Simulation summary

formula; space group; method; highest zone-centre line's slope with pressure [cm⁻¹ per GPa]; highest zone-centre line's Grüneisen parameter; highest Raman-active line's slope with pressure [cm⁻¹ per GPa]; least Grüneisen parameter of a zone-centre line above 50 cm⁻¹; bulk modulus under hydrostatic pressure [GPa]; highest vibration at Γ, without the longitudinal shift [cm⁻¹]
Na3AgSn2O6; C2/m, No. 12; DFT-r2SCAN; 4.33; 0.74; 3.30; 0.57; 95; 554
LiTaO2; R3m; DFT-r2SCAN; 3.04; 0.77; 3.04; 0.67; 162; 640